Calculated properties

orthorhombic PtSi / r²SCAN / DOS near EF (about ±0.2 eV): 0.213 states/eV per atom
TiIrSi₂ (010) surface (space group #26), 13.9 Å film / vdW-DF-cx / DOS near EF (about ±0.2 eV): 0.627 states/eV per atom